Simulation summary

We ran PBE on CeIr2GaSi (P4/nmm) and found that its formation energy is -0.92 eV/atom.

We ran r2SCAN+rVV10 on KPdTe (Pmma) and found that its formation energy is -0.56 eV/atom.

We ran r2SCAN+rVV10 on YbTa2Te4 (Pmm2) and found that its formation energy is -0.62 eV/atom.

We ran r2SCAN+D4 on WTeS (R3m) and found that its formation energy is -0.44 eV/atom.

When CaLaNi10H (Cmmm) is calculated with r²SCAN, the formation energy is -0.15 eV/atom.

We ran r²SCAN on Mg2RuH4 (Cmcm) and found that its formation energy is -0.40 eV/atom.

When PH3S (P21/c) is calculated with r2SCAN+D4, the formation energy is -0.09 eV/atom.

When CsTl2F3 (P31) is calculated with r²SCAN, the formation energy is -2.19 eV/atom.

When LiLa2FeO6 (C2/m) is calculated with r²SCAN, the formation energy is -2.78 eV/atom.

We ran r²SCAN on AlGe2O5(OH) (Pmn21) and found that its formation energy is -2.09 eV/atom.

We ran r2SCAN+D4 on (SOCl2)(Cl2) (Cm) and found that its formation energy is -0.48 eV/atom.

We ran r²SCAN on LiInTiO4 (Imma) and found that its formation energy is -2.52 eV/atom.

We ran PBE on La2YPt2 (P4/mbm) and found that its formation energy is -0.97 eV/atom.

We ran PBE on LiAuS (Fddd) and found that its formation energy is -0.74 eV/atom.

We ran r2SCAN+rVV10 on CsAu2P (R-3m) and found that its formation energy is -0.44 eV/atom.

We ran r²SCAN on ScMgGa (P-62m) and found that its formation energy is -0.47 eV/atom.